Relaxed structures from a DFT study of the In vacancy at the P core of the 30° Shockley partial in InP (F-43m)

They can include metastable forms and reference structures, such as a clean host or a free molecule. Learned potentials proposed many of the starting structures, and made any amorphous part.

The defect in the dipole's cell (In287P288, net moment 1 μB), relaxed in r2SCAN:
575
Lattice="22.3452 -20.4671 0.9988 21.172 20.4671 -0.9253 0 0 16.707" pbc="T T T"
P 13.012 9.805 -0.406
In 27.552 7.216 -0.254
P 27.513 9.773 -0.253
In 15.439 10.643 -0.275
In 29.907 10.649 -0.336
P 17.889 6.382 -0.23
P 25.144 6.368 -0.196
In 20.311 7.221 -0.193
P 20.28 9.777 -0.206
In 22.694 10.621 -0.201
P 15.47 13.203 -0.248
P 22.693 13.177 -0.159
In 25.099 14.02 -0.192
In 17.895 14.05 -0.17
In 25.219 3.813 -0.137
P 17.975 16.607 -0.076
P 25.105 16.576 -0.101
In 20.402 17.47 -0.058
In 13.471 -3.032 0.244
In 27.994 -2.983 0.23
P 30.53 -7.23 0.39
P 32.978 -3.737 0.367
In 11.117 -6.445 0.48
In 32.949 -6.317 0.482
P 11.093 -3.884 0.497
P 8.718 -7.273 0.632
In 6.328 -3.076 0.775
In 35.42 -2.92 0.849
In 4.302 0.47 0.848
P 6.742 -0.531 0.952
P 43.002 -0.441 1.091
In 40.602 0.427 1.168
P 4.502 2.994 1.242
P 35.632 -0.388 1.283
In 6.966 3.804 1.306
P 6.95 6.372 1.442
In 35.934 3.895 1.521
P 35.969 6.45 1.561
In 9.372 7.217 1.616
P 11.885 2.966 1.737
P 33.529 3.129 1.69
In 31.148 7.287 1.704
P 31.127 9.835 1.734
In 11.799 10.686 1.665
P 14.248 6.394 1.765
P 28.765 6.383 1.828
P 16.656 9.793 1.824
In 26.303 10.607 1.844
P 19.17 2.97 1.945
In 14.299 3.841 1.853
In 28.829 3.822 1.887
P 21.519 6.366 1.902
In 16.672 7.236 1.851
In 23.932 7.21 1.893
P 23.895 9.766 1.885
In 19.076 10.638 1.881
P 19.094 13.197 1.921
P 26.286 13.161 1.887
In 21.51 14.051 1.939
P 9.759 -0.562 1.985
P 31.269 -0.451 1.975
P 26.428 2.964 1.954
In 21.589 3.811 1.963
P 21.573 16.611 2.034
In 23.982 17.487 2.007
P 16.873 -0.428 2.128
P 24.169 -0.449 2.098
In 19.296 0.42 2.097
In 26.572 0.409 2.065
In 12.098 0.452 2.087
P 19.554 -17.48 2.301
In 21.968 -16.63 2.252
P 22.02 -14.069 2.341
In 24.439 -13.225 2.344
In 21.993 -6.4 2.336
P 21.92 -3.843 2.252
In 17.062 -2.983 2.27
In 24.337 -3.001 2.263
In 33.517 0.661 2.332
In 17.204 -13.19 2.402
P 24.452 -10.663 2.375
P 17.199 -10.633 2.428
In 19.611 -9.796 2.377
In 26.874 -9.82 2.42
P 26.858 -7.258 2.384
P 19.578 -7.238 2.352
In 14.728 -6.386 2.434
P 14.653 -3.822 2.365
P 29.232 -3.84 2.352
In 31.652 -2.949 2.391
In 29.278 -6.397 2.458
P 31.735 -10.675 2.564
In 12.357 -9.778 2.557
P 12.319 -7.213 2.586
P 34.166 -7.208 2.599
In 9.883 -3.077 2.596
In 7.515 -6.479 2.749
In 36.601 -6.389 2.828
P 7.516 -3.937 2.829
P 36.664 -3.83 2.919
In 39.113 -3 3.017
P 3.134 -0.424 2.997
In 0.698 0.422 3.113
P 39.389 -0.452 3.233
In 7.737 0.471 3.17
In 36.996 0.384 3.352
P 8.115 2.978 3.482
P 37.11 2.971 3.574
P 10.585 6.322 3.736
In 34.772 7.288 3.663
In 10.581 3.738 3.781
In 32.386 3.986 3.806
P 32.348 6.516 3.796
In 12.999 7.224 3.836
P 13.008 9.797 3.772
In 29.922 10.635 3.843
P 17.886 6.374 3.95
In 27.555 7.223 3.919
P 27.519 9.778 3.923
In 15.432 10.645 3.902
P 15.457 13.208 3.929
P 15.522 2.974 3.967
P 30.04 2.966 3.962
In 17.95 3.818 4.024
In 25.215 3.811 4.034
P 25.149 6.368 3.978
In 20.307 7.219 3.986
P 20.282 9.776 3.97
In 22.695 10.625 3.977
P 22.701 13.183 4.019
In 25.107 14.037 3.988
In 17.882 14.05 4.011
In 30.126 0.386 4.103
P 22.81 2.961 4.056
P 17.948 16.608 4.114
P 25.154 16.598 4.076
In 20.369 17.475 4.127
P 27.734 -0.456 4.189
P 20.55 -0.443 4.17
In 15.614 0.426 4.198
In 22.954 0.408 4.169
P 23.173 -17.485 4.335
In 25.597 -16.635 4.332
In 20.7 -2.995 4.328
P 13.169 -0.429 4.285
In 18.334 -16.627 4.397
P 25.65 -14.073 4.435
In 20.807 -13.214 4.433
P 23.207 -7.251 4.432
In 18.365 -6.394 4.438
P 25.56 -3.855 4.371
P 18.29 -3.837 4.352
In 27.981 -2.998 4.414
P 18.395 -14.062 4.477
In 28.071 -13.219 4.512
P 20.815 -10.652 4.464
P 28.098 -10.653 4.524
In 15.993 -9.791 4.523
In 23.233 -9.811 4.459
P 15.957 -7.235 4.503
In 25.628 -6.412 4.461
P 32.992 -3.722 4.541
In 13.447 -2.976 4.458
P 13.587 -10.629 4.614
In 30.521 -9.79 4.631
P 30.534 -7.218 4.567
In 11.102 -6.37 4.692
In 32.954 -6.305 4.658
P 11.048 -3.785 4.74
P 8.73 -7.284 4.819
In 6.393 -3.04 4.952
In 35.461 -2.96 5.018
In 33.602 0.656 5.132
P 6.62 -0.484 5.201
In 4.227 0.435 5.174
P 42.945 -0.434 5.251
In 40.541 0.429 5.353
P 4.441 2.986 5.439
P 35.852 -0.462 5.483
In 6.866 3.855 5.542
P 6.93 6.407 5.623
In 35.96 3.909 5.679
P 35.975 6.462 5.744
In 9.365 7.222 5.793
In 11.795 10.686 5.839
P 11.841 2.893 5.931
P 33.574 3.108 5.863
P 14.23 6.367 5.943
In 31.142 7.284 5.906
P 31.13 9.826 5.92
In 14.27 3.804 6.029
In 28.816 3.822 6.029
P 28.758 6.381 6.001
In 16.658 7.221 6.024
P 16.647 9.78 5.997
In 26.306 10.609 6.019
P 19.191 2.973 6.118
P 26.418 2.961 6.126
In 21.604 3.816 6.138
P 21.527 6.37 6.076
In 23.939 7.213 6.066
P 23.898 9.767 6.061
In 19.069 10.627 6.056
P 19.086 13.185 6.094
P 26.29 13.162 6.064
In 21.499 14.042 6.112
P 16.951 -0.437 6.231
P 31.473 -0.378 6.179
In 19.349 0.422 6.239
P 21.556 16.599 6.2
In 23.963 17.47 6.176
P 24.141 -0.456 6.28
In 26.534 0.407 6.261
In 21.949 -16.624 6.427
P 21.911 -3.846 6.432
In 17.086 -2.988 6.436
In 24.329 -3.007 6.443
P 19.535 -17.478 6.475
P 22.014 -14.064 6.515
In 24.432 -13.215 6.523
P 19.571 -7.237 6.533
In 21.988 -6.402 6.516
P 14.694 -3.853 6.512
P 29.258 -3.814 6.526
In 12.071 0.392 6.505
In 17.21 -13.184 6.578
P 24.452 -10.653 6.551
P 17.197 -10.627 6.61
In 19.61 -9.795 6.557
In 26.874 -9.806 6.606
P 26.867 -7.243 6.563
In 14.748 -6.409 6.599
In 29.29 -6.377 6.635
In 31.682 -2.903 6.568
P 31.73 -10.673 6.739
In 12.372 -9.826 6.713
P 12.354 -7.278 6.716
P 34.162 -7.208 6.776
In 7.52 -6.475 6.923
In 36.596 -6.392 7.017
P 7.518 -3.933 7.021
In 9.904 -3.105 6.954
P 36.648 -3.835 7.126
In 39.087 -2.981 7.206
P 2.969 -0.437 7.216
In 0.589 0.435 7.294
In 7.661 0.466 7.339
P 39.341 -0.43 7.448
In 36.943 0.463 7.6
P 8.085 2.979 7.637
P 9.916 -0.629 7.743
P 37.112 3.021 7.762
In 10.553 3.759 7.939
P 10.576 6.336 7.909
In 34.761 7.293 7.852
P 13.005 9.799 7.947
In 32.371 3.899 7.957
P 32.356 6.454 7.968
In 12.995 7.228 8.007
In 29.908 10.626 8.017
P 15.561 2.983 8.131
P 30.003 2.997 8.129
P 17.897 6.39 8.123
In 27.551 7.208 8.098
P 20.282 9.781 8.147
P 27.512 9.763 8.098
In 15.433 10.638 8.077
P 15.462 13.198 8.105
In 30.176 0.449 8.21
P 22.814 2.96 8.237
In 17.975 3.84 8.189
In 25.222 3.811 8.215
P 25.144 6.365 8.156
In 20.317 7.227 8.159
In 22.696 10.624 8.152
P 22.692 13.178 8.194
In 17.885 14.047 8.184
In 25.097 14.028 8.161
P 25.119 16.578 8.246
P 27.778 -0.439 8.337
In 15.85 0.448 8.336
P 17.953 16.604 8.278
In 20.373 17.472 8.304
P 13.517 -0.486 8.414
P 20.541 -0.439 8.356
In 22.945 0.406 8.358
P 23.139 -17.477 8.516
In 25.561 -16.617 8.527
P 18.281 -3.835 8.542
P 25.571 -3.848 8.547
In 20.693 -2.992 8.511
In 18.347 -16.616 8.584
P 25.636 -14.059 8.618
In 20.813 -13.211 8.615
P 20.821 -10.65 8.641
In 23.239 -9.81 8.642
P 23.212 -7.249 8.609
In 18.356 -6.393 8.622
In 25.634 -6.408 8.642
In 13.53 -3.038 8.628
In 27.991 -2.984 8.584
P 18.4 -14.053 8.656
In 28.061 -13.216 8.712
P 28.093 -10.653 8.71
In 15.98 -9.791 8.708
P 15.944 -7.232 8.698
P 30.529 -7.222 8.746
P 32.978 -3.733 8.721
P 13.566 -10.613 8.82
In 30.518 -9.794 8.81
In 32.949 -6.312 8.836
In 11.166 -6.563 8.854
P 11.214 -4.048 8.88
P 8.736 -7.304 8.984
In 6.337 -3.021 9.107
In 35.421 -2.917 9.203
P 6.386 -0.468 9.289
In 4.057 0.449 9.367
P 42.961 -0.44 9.475
In 40.572 0.429 9.531
P 35.64 -0.385 9.633
P 4.416 2.987 9.615
In 6.866 3.813 9.736
P 6.927 6.375 9.809
In 35.936 3.894 9.877
P 35.971 6.45 9.923
P 9.952 -0.619 9.989
P 33.531 3.129 10.046
In 9.356 7.213 9.975
In 11.792 10.682 10.016
P 11.904 2.95 10.051
P 14.25 6.397 10.111
In 31.149 7.285 10.062
P 31.13 9.832 10.094
In 14.314 3.844 10.183
In 28.829 3.822 10.242
P 28.765 6.382 10.183
In 16.674 7.239 10.199
In 23.941 7.218 10.245
P 16.654 9.794 10.175
P 23.903 9.772 10.236
In 19.074 10.636 10.233
In 26.311 10.616 10.193
P 26.301 13.167 10.228
P 31.27 -0.45 10.33
P 19.191 2.977 10.296
P 26.429 2.964 10.309
In 21.605 3.821 10.315
P 21.529 6.375 10.253
P 19.087 13.193 10.274
In 21.502 14.043 10.291
In 12.225 0.437 10.382
In 26.571 0.41 10.42
P 21.552 16.598 10.381
In 23.958 17.471 10.352
P 16.985 -0.436 10.459
P 24.167 -0.447 10.455
In 19.377 0.428 10.452
In 21.95 -16.621 10.623
P 21.92 -3.842 10.606
In 17.088 -2.99 10.638
In 24.337 -2.999 10.617
P 19.539 -17.478 10.66
P 22.015 -14.062 10.701
In 24.436 -13.223 10.721
P 24.45 -10.661 10.737
In 19.612 -9.797 10.732
P 26.858 -7.262 10.747
P 19.577 -7.239 10.708
In 21.993 -6.4 10.691
P 29.229 -3.839 10.706
In 31.651 -2.949 10.746
In 33.521 0.66 10.684
In 17.206 -13.191 10.757
P 17.199 -10.633 10.784
In 26.875 -9.827 10.8
In 14.736 -6.401 10.798
In 29.276 -6.397 10.816
P 14.685 -3.843 10.753
P 31.727 -10.679 10.918
In 12.363 -9.789 10.942
In 9.948 -3.072 10.852
P 12.33 -7.229 11.002
P 34.162 -7.211 10.953
In 7.525 -6.446 11.071
P 7.56 -3.91 11.129
In 36.596 -6.391 11.182
P 36.658 -3.832 11.275
In 7.761 0.328 11.293
In 39.106 -3.001 11.378
P 2.996 -0.448 11.483
In 0.616 0.431 11.531
P 39.382 -0.454 11.605
In 36.991 0.381 11.713
P 8.137 2.866 11.778
P 37.107 2.967 11.931
In 34.773 7.288 12.028
In 10.558 3.736 12.053
P 10.583 6.317 12.08
P 13.005 9.797 12.123
In 32.386 3.987 12.162
P 32.348 6.517 12.154
In 12.994 7.226 12.174
In 29.926 10.663 12.19
P 15.542 2.99 12.309
P 30.04 2.968 12.318
P 17.896 6.385 12.299
P 25.154 6.375 12.332
In 20.316 7.225 12.336
In 27.56 7.234 12.272
P 20.286 9.781 12.322
P 27.526 9.791 12.275
In 15.431 10.646 12.254
In 22.7 10.627 12.328
P 15.455 13.207 12.283
In 25.117 14.039 12.326
P 22.815 2.966 12.413
In 17.971 3.833 12.368
In 25.22 3.818 12.389
P 22.709 13.183 12.366
In 17.881 14.048 12.366
P 25.172 16.587 12.393
P 27.731 -0.453 12.546
P 13.342 -0.449 12.522
In 15.764 0.448 12.501
In 22.968 0.414 12.536
In 30.124 0.388 12.457
P 17.948 16.605 12.47
In 20.372 17.466 12.485
P 20.567 -0.438 12.552
P 23.158 -17.478 12.703
In 25.594 -16.643 12.734
P 25.56 -3.852 12.727
P 18.307 -3.839 12.722
In 20.714 -2.991 12.689
In 18.329 -16.626 12.759
P 18.394 -14.062 12.834
P 25.648 -14.08 12.811
In 20.805 -13.213 12.795
P 20.814 -10.651 12.821
In 23.232 -9.809 12.82
P 23.206 -7.249 12.789
In 18.371 -6.397 12.8
In 25.628 -6.409 12.819
In 13.433 -3.005 12.824
In 27.981 -2.996 12.769
In 28.086 -13.272 12.923
P 28.103 -10.693 12.898
In 15.998 -9.793 12.884
P 15.963 -7.239 12.871
P 30.531 -7.227 12.922
P 32.989 -3.727 12.896
P 13.591 -10.629 12.995
In 30.517 -9.802 12.991
In 32.95 -6.311 13.013
In 11.076 -6.273 13.062
P 10.977 -3.644 13.128
P 8.725 -7.248 13.16
In 6.374 -2.918 13.181
In 35.457 -2.964 13.376
P 6.896 -0.482 13.539
In 4.477 0.352 13.472
In 33.6 0.653 13.487
P 42.916 -0.444 13.665
In 40.523 0.429 13.737
P 35.848 -0.466 13.843
P 4.506 2.925 13.783
In 6.987 3.627 13.969
In 35.958 3.903 14.036
P 6.969 6.256 13.998
P 35.978 6.456 14.101
P 33.572 3.105 14.218
In 9.357 7.192 14.151
In 11.791 10.676 14.193
P 11.835 2.996 14.266
P 14.24 6.402 14.29
In 31.142 7.302 14.259
P 16.653 9.791 14.349
P 31.125 9.848 14.272
In 28.818 3.83 14.384
In 14.308 3.857 14.369
P 21.526 6.371 14.431
P 28.76 6.39 14.355
In 16.674 7.235 14.375
In 23.939 7.213 14.42
P 23.898 9.768 14.414
In 19.076 10.633 14.408
In 26.306 10.61 14.372
P 19.097 13.19 14.446
P 26.283 13.161 14.413
P 31.471 -0.381 14.532
P 19.185 2.974 14.474
P 26.42 2.967 14.482
In 21.602 3.816 14.494
In 21.513 14.044 14.459
P 21.586 16.601 14.547
In 24.004 17.464 14.498
P 24.143 -0.45 14.648
P 16.935 -0.429 14.618
In 19.344 0.424 14.616
In 26.536 0.412 14.62
In 12.494 0.613 14.614
P 19.533 -17.478 14.836
In 21.949 -16.626 14.795
P 21.917 -3.843 14.793
In 17.089 -2.984 14.792
In 24.334 -3.001 14.8
P 22.013 -14.065 14.877
In 17.211 -13.186 14.935
In 24.432 -13.218 14.89
P 24.453 -10.656 14.909
In 19.613 -9.795 14.914
P 19.577 -7.237 14.893
P 26.868 -7.249 14.917
In 21.992 -6.399 14.872
P 14.689 -3.846 14.876
P 29.257 -3.818 14.88
In 31.68 -2.906 14.922
P 17.201 -10.629 14.969
In 26.878 -9.814 14.962
In 14.744 -6.406 14.958
In 29.289 -6.381 14.989
P 31.73 -10.696 15.092
In 12.358 -9.78 15.071
P 12.327 -7.215 15.077
P 34.16 -7.216 15.129
In 7.508 -6.463 15.265
P 7.385 -3.922 15.318
In 9.673 -2.915 15.34
In 36.594 -6.396 15.372
P 36.65 -3.838 15.482
P 3.092 -0.449 15.508
In 39.091 -2.987 15.564
In 0.688 0.427 15.638
P 39.328 -0.436 15.822
In 36.934 0.46 15.963
P 8.217 2.706 16.082
P 37.111 3.017 16.119
In 34.759 7.298 16.198
In 10.525 3.76 16.344
In 32.37 3.903 16.308
P 10.597 6.337 16.262
P 32.355 6.459 16.317
In 13.004 7.236 16.369
P 15.53 2.981 16.488
P 30.003 3 16.482
In 17.958 3.829 16.544
In 30.178 0.452 16.562
P 22.809 2.962 16.594
P 13.321 -0.461 16.74
P 20.521 -0.438 16.733
P 27.783 -0.438 16.692
P 8.764 -0.313 16.71
In 15.746 0.436 16.697
In 22.932 0.408 16.722
In 25.617 -16.646 16.848
P 23.182 -17.482 16.862
In 18.346 -16.618 16.941
P 18.279 -3.831 16.897
P 25.574 -3.846 16.9
In 20.692 -2.99 16.867
P 18.399 -14.056 17.012
P 25.658 -14.082 16.965
In 28.092 -13.254 17.037
In 20.81 -13.211 16.971
P 20.821 -10.65 16.997
In 23.237 -9.807 16.993
P 23.215 -7.248 16.963
In 18.357 -6.39 16.976
In 25.635 -6.404 16.991
P 28.102 -10.68 17.053
In 15.981 -9.788 17.06
P 15.945 -7.228 17.051
P 13.566 -10.606 17.156
In 30.52 -9.804 17.159
